We ran SevenNet-0 (machine-learned potential) on Ga6N3P2As in Pm and found that its E_form is -0.15 eV per atom.
When Ru2BiSb in Pmc21 (1/1 superlattice) is calculated with r²SCAN, the E_form is 0.10 eV per atom.
When L12 TiIr3 is calculated with MACE-MPA-0 (machine-learned potential), the E_form is -0.72 eV per atom.
We ran r²SCAN on BiInAs2 in R3m (remark: doubtful: it includes the strain energy of another functional's geometry) and found that its E_form is 0.02 eV per atom.
When GdLuTi4Ir4 in P4/nmm (2/2 superlattice) is calculated with r²SCAN, the E_form is -0.89 eV per atom.
We ran MACE-MPA-0 (machine-learned potential) on CuPtAl3 in P2/m (1/1 superlattice) and found that its E_form is -0.60 eV per atom.
When LaAg2AlIn in I4mm (1/1 superlattice) is calculated with HSE06 (remark: doubtful: it includes the strain energy of another functional's geometry), the E_form is -0.39 eV per atom.
When Au3GaTe2Se2 in Cm (2/2 superlattice) is calculated with r²SCAN, the E_form is -0.13 eV per atom.
When SrCaAg2AsP in P3m1 (1/1 superlattice) is calculated with AM05, the E_form is -0.75 eV per atom.
We ran r²SCAN on TiTaCo in Fmmm and found that its E_form is -0.18 eV per atom.
We ran LDA on Ti2Pt2CuPdAu2 in P-4m2 (2/2 superlattice) (remark: doubtful: it includes the strain energy of another functional's geometry) and found that its E_form is -0.56 eV per atom.
We ran LDA on Pb3SnSeSTe2 in Cm (1 + 1 superlattice) (remark: doubtful: it includes the strain energy of another functional's geometry) and found that its E_form is -0.44 eV per atom.
When NdPt2Ge2 in I4/mmm is calculated with r²SCAN (remark: doubtful: the cell isn't fully relaxed), the E_form is -0.90 eV per atom.
When TaNbZn4Tl2 in P4/mmm (2 + 2 superlattice) is calculated with PBEsol, the E_form is 0.14 eV per atom.
When NiPdB in P4/nbm (2/2 superlattice) is calculated with SOGGA11, the E_form is -0.11 eV per atom.
When ordered PbSe0.5S0.5 in P-3m1 (3/3 superlattice) is calculated with r²SCAN, the E_form is -0.68 eV per atom.